Calculated properties

rev-vdW-DF2 gives H abstraction from NH3* to give NH2* and H* on Ru(0001) bearing 1.3 PhEt per nm² (1.59 nm² cell, PhEt: ethylbenzene) (remark: not checked against measurements) a reaction energy (each species adsorbed separately) of -0.17 eV. HSE06-D3(BJ)//r2SCAN+rVV10 gives the reaction O-H* + O-ZnEt* → (O)2Zn* + C2H6 (later ligand exchange; following O-H* + ZnEt2 → O-ZnEt* + C2H6; the grafted Zn is bonded to one O and one OH of the surface) on hydroxylated monoclinic HfO2(-111), with 2.3 terminal OH and 2.3 bridging OH per nm² (1.31 nm² cell) (remark: not checked against measurements) a reaction energy (to the separated products) of 1.31 eV, a reaction energy (to the separated products, at the best site found) of 1.25 eV, a reaction energy (to the adsorbed products, before desorption) of 0.88 eV and a desorption energy of the gaseous product of 0.44 eV. rev-vdW-DF2 predicts that the reaction step from WOF4* and SiH3* to WOF3* and SiH3F* on the W(110) facet (remark: this method puts whole depositions too far uphill) has a reaction energy (each species adsorbed separately) of -1.07 eV. rev-vdW-DF2 predicts that PH3_ad → PH2_ad + H_ad on IrSi (011) (Si-terminated, axes b < a < c) (remark: not checked against measurements) has a reaction energy (each species adsorbed separately) of -0.60 eV. optB88-vdW//rev-vdW-DF2 gives the surface reaction CHC(C)O(ads) + O(ads) → CC(C)O(ads) + OH(ads) on Mo(321) (remark: not checked against measurements) a reaction energy (each species adsorbed separately) of 0.82 eV. rev-vdW-DF2 predicts that *NH3 + *F → *NH2 + *HF on the mixed Al/Rh-terminated RhAl(110) surface (remark: not checked against measurements) has a reaction energy (each species adsorbed separately) of 0.96 eV. HSE06-D3(BJ)//r2SCAN+rVV10 predicts that the reaction N-H* + Hf(NMe2)4 → N-Hf(NMe2)3* + HNMe2 (Hf(NMe2)4 = tetrakis(dimethylamido)hafnium) on amorphous Si3N4 with surface densities of 4.3 NH2 and 4.3 NH per nm² (simulation cell cross-section 1.16 nm²) (remark: not checked against measurements; includes a surface proton's move; its edge-sharing tetrahedra may be unusually reactive; one patch of a glass that a learned potential made; the slab has a lower form) has a reaction energy (from the separated reactants to the adsorbed products) of -1.04 eV, a reaction energy (from the separated reactants to the separated products) of -0.52 eV, a reaction energy (from the separated reactants to the separated products, with the surface annealed) of -1.28 eV and a desorption energy of the gaseous product of 0.53 eV. r2SCAN+rVV10//rev-vdW-DF2 gives the surface reaction HCO_ads → CH_ads + O_ads on Ir(111) with 7.8 × 10¹⁴ cm⁻² of preadsorbed O (cell cross-section 1.03 nm^2) (remark: not checked against measurements) a reaction energy (each species adsorbed separately) of 0.78 eV. rev-vdW-DF2 predicts that cleavage of chlorine from surface-bound SiClN(CH3)2, with SiN(CH3)2 and Cl both staying adsorbed, on Mo3Si(110) terminated by silicon (remark: not checked against measurements) has a reaction energy (each species adsorbed separately) of 0.28 eV. optB88-vdW//rev-vdW-DF2 predicts that the reaction Al(C2H5)3I* → Al(C2H5)2I* + C2H5* on Al-terminated Al3Ta(110) (remark: this method puts whole depositions too far uphill) has a reaction energy (each species adsorbed separately) of -0.50 eV. r2SCAN+rVV10//rev-vdW-DF2 predicts that the reaction Al(CH3CH(CH2)CH3)(EtCp)* → Al(EtCp)* + CH3CH(CH2)CH3* on Al/Ni-terminated NiAl(110) (remark: this method puts whole depositions too far uphill) has a reaction energy (each species adsorbed separately) of -0.28 eV. PBE0-D3(BJ) on r2SCAN+rVV10 geometries gives the reaction Si-O + HCl → Si-Cl + H-O of one molecule with one Si-O bond in SiO2 glass (one site chosen for a low-lying TS, d(Si–O) = 1.63 Å, ∠Si–O–Si = 122°, 4 O on the attacked Si, 2 Si on the leaving O) (remark: the same calculation in r2SCAN+rVV10 missed its lab check on reaction energies; a learned potential made the glass) a reaction energy (from the free gas and the empty glass, negative if favourable) of 0.40 eV. rev-vdW-DF2 gives H atom transfer from adsorbed CHOH to the Si-terminated (112) surface of tetragonal MoSi2, leaving COH* (remark: not checked against measurements; the surface itself rearranges) a reaction energy (each species adsorbed separately) of -0.01 eV. RPBE//rev-vdW-DF2 gives the H-transfer step from adsorbed CH3N(C)CH3 to the Co(0001) surface, CH3N(C)CH3* → CH3N(C)CH2* + H* (remark: not checked against measurements) a reaction energy (each species adsorbed separately) of 0.91 eV. rev-vdW-DF2 predicts that SiHCH3* → CH3* + SiH* over the Si-terminated (011) facet of PtSi (b < a < c) (remark: not checked against measurements) has a reaction energy (each species adsorbed separately) of -0.47 eV. optB88-vdW//r2SCAN+rVV10 gives the reaction Si-H* + MoO2Cl2 → Si-MoO2Cl* + HCl (with one of its O inserted into a bond of the surface) on Si(100)-(2×1), with one H on each dimer atom (1.18 nm² cell) (remark: not checked against measurements; a structure isn't fully relaxed; other bonds change too) a reaction energy (from the separated reactants to the separated products) of 0.81 eV and a desorption energy of the gaseous product of 0.49 eV.